Simulation summary

non-crystalline SiO2 with 4.1 surface OH groups per square nanometer, reaction [C2H3O2]* + WF6 → F* + [C2H3O2]WF5 at a full inhibitor layer of acetic acid (bound by AcOH + OH* → C2H3O2* + H2O; 3.4 per nm²), 1.45 nm² cell, gas at 10 Pa by transition-state theory on rev-vdW-DF2//r²SCAN+rVV10 (remark: not checked against measurements; an unconfirmed saddle; one patch of a glass that a learned potential made; the slab has a lower form; with estimated vibrations) -> Arrhenius activation energy for reaction from the adsorbed state (400 °C) 1.39 eV, decadic logarithm of the rate coefficient in s⁻¹ for reaction out of the adsorbed state at 400 °C 0.2, log10 of the back-reaction rate constant in s⁻¹ at 400 °C -2.0, log10 of the reaction probability per impingement at T = 400 °C -13.9
bare tungsten(110), reaction EtOH → OEt* + H* (by O-H scission; EtOH = ethanol), 1.13 nm² cell, gas at 10 Pa by transition-state theory on r²SCAN+rVV10 (remark: this method missed its lab check on sticking probabilities) -> Arrhenius activation energy for reaction from the adsorbed state (250 °C) 0.15 eV, log10 of the pre-exponential factor for the reaction from the adsorbed state in s⁻¹ at 250 °C 12.6, decadic logarithm of the rate coefficient in s⁻¹ for reaction out of the adsorbed state at 250 °C 11.1, log10 of the back-reaction rate constant in s⁻¹ at 250 °C -4.9, log10 of the reaction probability per impingement at T = 250 °C 0.0
amorphous Si3N4 with 4.3 NH2 and 4.3 NH per nm², reaction N-H* + GeH4 → N-GeH3* + H2, 1.16 nm² cell, gas at 10 Pa by transition-state theory on HSE06-D3(BJ)//r²SCAN+rVV10 (remark: r2SCAN+rVV10 missed its lab check on sticking probabilities; its edge-sharing tetrahedra may be unusually reactive; one patch of a glass that a learned potential made; the slab has a lower form) -> Arrhenius activation energy for reaction from the adsorbed state (250 °C) 1.84 eV, decadic logarithm of the rate coefficient in s⁻¹ for reaction out of the adsorbed state at 250 °C -6.5, log10 of the back-reaction rate constant in s⁻¹ at 250 °C -5.8, log10 of the reaction probability per impingement at T = 250 °C -17.8
bare ruthenium(0001), reaction Ru(EtCp)2 → C14H17Ru* + H* (by C-H scission; Ru(EtCp)2 = bis(ethylcyclopentadienyl)ruthenium) at a full inhibitor layer of 1,3-dimethylimidazol-2-ylidene (bound by IMe → C5H7N2* + ½ H2; 3.8 per nm²), 1.57 nm² cell, gas at 10 Pa by transition-state theory on optB88-vdW//r²SCAN+rVV10 (remark: not checked against measurements; a higher saddle may lie on the way; with estimated vibrations) -> Arrhenius activation energy for reaction from the adsorbed state (250 °C) 2.81 eV, decadic logarithm of the rate coefficient in s⁻¹ for reaction out of the adsorbed state at 250 °C -14.2, log10 of the back-reaction rate constant in s⁻¹ at 250 °C 10.7, log10 of the reaction probability per impingement at T = 250 °C -25.5